Simulation summary

r²SCAN+rVV10 gives an AbA CaC AbA-stacked MoSe<sub>2</sub>/WSe<sub>2</sub>/MoSe<sub>2</sub> heterotrilayer (sites lettered from the bottom, anions in capitals, strained to a common lattice) (remark: not checked against measurements) a CBM weight on layer 2 from the bottom of 0.00 % and a CBM weight on layer 3 from the bottom of 50 %.